DFT results

DFT (r2SCAN) predicts that B3N2P (space group I-4m2) (-0.75% equibiaxial strain in (110)) has an εzz (z normal to the (110) plane) of 0.323 %. DFT (r2SCAN) gives TiHfN2O (space group I4mm) (-0.8% equibiaxial strain in (110)) an εzz (z normal to the (110) plane) of 0.428 %. DFT (r2SCAN) gives beta-PbO2 (space group P42/mnm) (+1% biaxial strain in the (110) plane) an εzz (z normal to the (110) plane) of -0.408 %. DFT (r2SCAN) gives AlNi2AgO4 (space group I-42m) (+1.2% equibiaxial strain in (110)) an εzz (z normal to the (110) plane) of -2.176 %. DFT (r2SCAN) predicts that Al3Rh2Mn (space group P4/mmm) (+2% equibiaxial strain in (110)) has an εzz (z normal to the (110) plane) of -1.243 %. DFT (r2SCAN) gives In2Cu2Co2TiZr (space group P-4m2) (+0.8% equibiaxial strain in (110)) an εzz (z normal to the (110) plane) of -0.957 %. DFT (r2SCAN) predicts that ZrIr2Zn (space group P4/mmm) (-0.75% biaxial strain in the (110) plane) has an εzz (z normal to the (110) plane) of 0.601 %. DFT (r2SCAN) predicts that AlZnSc2 (space group P4/mmm) (+3% equibiaxial strain in (110)) has an εzz (z normal to the (110) plane) of -1.248 %. hybrid DFT (HSE06) gives PbHgSe2 (space group P-4m2) (+2% equibiaxial strain in (110)) an εzz (z normal to the (110) plane) of -3.464 %. DFT (r2SCAN) gives AgSrSi3 (space group I4mm) (+2.4% equibiaxial strain in (110)) an εzz (z normal to the (110) plane) of -2.011 %. DFT (r2SCAN) predicts that Sr4Ti3O10 (space group I4/mmm) (+0.8% biaxial strain in the (110) plane) has an εzz (z normal to the (110) plane) of -0.478 %. DFT (r2SCAN) gives BaMgAsBr (space group P4/nmm) (-1% biaxial strain in the (110) plane) an εzz (z normal to the (110) plane) of 0.536 %. DFT (PBEsol) gives Al3P2As (space group I-4m2) (-0.5% equibiaxial strain in (110)) an εzz (z normal to the (110) plane) of 0.511 %. DFT (r2SCAN) gives Cu2AgSbTe4 (space group I-42m) (-1.5% equibiaxial strain in (110)) an εzz (z normal to the (110) plane) of 1.357 %. DFT (r2SCAN) predicts that CuNaC2 (space group P4/mmm) (-1% equibiaxial strain in (110)) has an εzz (z normal to the (110) plane) of 0.364 %. DFT (r2SCAN) gives PtCoY2B (space group P4/mmm) (+3% equibiaxial strain in (110)) an εzz (z normal to the (110) plane) of -2.616 %.